With HSE12, we obtain for ordered GeSe0.25Te0.75 [Cm, No. 8] ((001)-plane biaxial strain: -1.2%) a calculated minimum direct band gap of 1.074 eV.